{"formula": "gaseous Ru(NH2)2", "case": "name: diamidoruthenium", "xc": "CCSD(T)//ωB97X-D3(BJ)", "remark": "not checked against measurements; a ground state's spin is unsure; a structure keeps a stray imaginary mode", "adiabatic electron affinity E_ea [eV]": 1.31}